According to CHGNet 0.3.0 (machine-learned potential), B24AuSi7 [Cm] (close pair) has an interaction energy of the pair (negative for attraction) of 0.462 eV.
At the r2SCAN level, Cd3Zn6Se3AsTe5 [P1] (close pair) (remark: doubtful: the reference from which the result counts may be unsound) shows an interaction energy of the pair (negative for attraction) of 0.111 eV.
At the PET-OMAD-S (machine-learned potential) level, In5SnSe6 [#8] (middle pair) shows an interaction energy of the pair (negative for attraction) of -0.081 eV.
According to LDA, Ca3Mn6S2I16 [#8] (middle pair) (remark: doubtful: it includes the strain energy of another functional's geometry) has an interaction energy of the pair (negative for attraction) of 0.041 eV.
According to PBEsol, Ag4Zn2Sn2S2Te5I [P1] (far pair) (remark: doubtful) has an interaction energy of the pair (negative for attraction) of 0.036 eV.
At the PET-OMat-S (machine-learned potential) level, Zr6NiSi5 [C2/m] (close pair) shows an interaction energy of the pair (negative for attraction) of 1.026 eV.
According to SOGGA, Cs3Y3Zn3BiSe8 [#63] (far pair) (remark: doubtful: it includes the strain energy of another functional's geometry) has an interaction energy of the pair (negative for attraction) of -0.346 eV.
At the HSE06 level, Be6Nb8V [#1] (close pair) (remark: doubtful: it includes the strain energy of another functional's geometry) shows an interaction energy of the pair (negative for attraction) of 0.280 eV.
According to PBEsol, TiV13Co2 [#74] (middle pair) (remark: doubtful: the cells may differ in a second way, such as a distortion that only some of them made, so their differences needn't come from the stated change) has an interaction energy of the pair (negative for attraction) of -0.057 eV.
At the r2SCAN level, Pb4Cd2Sn2AsTe7 [P1] (close pair) (remark: doubtful: it includes the strain energy of another functional's geometry) shows an interaction energy of the pair (negative for attraction) of 0.096 eV.
According to vdW-DF-cx, Sn6Ge14As [Cm] (middle pair) (remark: doubtful: it includes the strain energy of another functional's geometry) has an interaction energy of the pair (negative for attraction) of 0.368 eV.
At the r2SCAN level, Ta8VN9 [R3m] (far pair) (remark: doubtful: the cell, or its vacuum, may be too small for this result) shows an interaction energy of the pair (negative for attraction) of -0.024 eV.
At the MACE-MPA-0 (machine-learned potential) level, Co9PdB4P2 [#12] (far pair) shows an interaction energy of the pair (negative for attraction) of -0.157 eV.
At the HSE06+D3(BJ) level, Nb3Mo9S6As2Se16 [P321] (middle pair) (remark: doubtful: it includes the strain energy of another functional's geometry) shows an interaction energy of the pair (negative for attraction) of 0.102 eV.
According to r2SCAN, Ag7HgAl4 [#12] (far pair) (remark: doubtful) has an interaction energy of the pair (negative for attraction) of 0.061 eV.
According to HSE06, Mg2FeCu7In2 [#6] (far pair) (remark: doubtful: it includes the strain energy of another functional's geometry) has an interaction energy of the pair (negative for attraction) of -0.006 eV.
At the HSE06 level, Ag10Au2AlSn3 [#25] (close pair) (remark: doubtful: it includes the strain energy of another functional's geometry) shows an interaction energy of the pair (negative for attraction) of 0.110 eV.
According to LDA, Y4Zn2Ge2AsN7 [#8] (close pair) (remark: doubtful: it includes the strain energy of another functional's geometry) has an interaction energy of the pair (negative for attraction) of 3.967 eV.
According to r2SCAN, ZrIn7S8 [#8] (close pair) (remark: doubtful: the reference from which the result counts may be unsound) has an interaction energy of the pair (negative for attraction) of -0.067 eV.
At the LDA level, Ge2Si13As [P1] (middle pair) (remark: doubtful: it includes the strain energy of another functional's geometry) shows an interaction energy of the pair (negative for attraction) of -0.010 eV.
At the mBEEF level, Sc4InGaON5 [#1] (close pair) (remark: doubtful: it includes the strain energy of another functional's geometry) shows an interaction energy of the pair (negative for attraction) of 0.411 eV.
At the Hartree-Fock level, Mg5PbGe6O18 [#15] (far pair) (remark: doubtful: it includes the strain energy of another functional's geometry) shows an interaction energy of the pair (negative for attraction) of -0.927 eV.
At the WC level, Ge6Si9Sb [P1] (close pair) (remark: doubtful: it includes the strain energy of another functional's geometry) shows an interaction energy of the pair (negative for attraction) of 0.346 eV.
According to PBEsol+D3, Bi3Sb3O3AsS5 [#35] (middle pair) (remark: doubtful: it includes the strain energy of another functional's geometry) has an interaction energy of the pair (negative for attraction) of 0.712 eV.